First-principles data

HSE06-D3(BJ)//r²SCAN+rVV10 predicts that the reaction N-H* + SiH2(NEt2)2 → N-SiH(NEt2)2* + H2 (SiH2(NEt2)2 = bis(diethylamino)silane) on amorphous Si₃N₄ with surface densities of 4.3 NH₂ and 4.3 NH per nm² (2.33 nm² surface unit cell) (remark: r2SCAN+rVV10 missed its lab check on barriers; its edge-sharing tetrahedra may be unusually reactive; one patch of a glass that a learned potential made; the slab has a lower form) has an activation energy from the adsorbed state of 1.39 eV and a ΔE_TS (vs. separated reactants) of 0.38 eV. r²SCAN+rVV10 gives an inhibitor layer of octylphosphonic acid (bound by OctPO3H2 → PC8H18O3* + ½ H2) on clean W(110) surface (1.48 nm² periodic slab, molecular surface concentration 0.7 nm⁻²) a workfunction of 3.94 eV.